1. CaO6Ta2 in P-31m: r²SCAN gap slope with pressure 2.1 meV/GPa, calculated gap slope with log volume -0.20 eV, calculated least direct gap slope with log volume -0.42 eV, hydrostatic bulk modulus 98.3 GPa
2. I-Cu2Se4W: r²SCAN+rVV10 gap slope with pressure -79.2 meV/GPa, calculated gap slope with log volume 1.95 eV, calculated least direct gap slope with log volume 1.74 eV, hydrostatic bulk modulus 24.7 GPa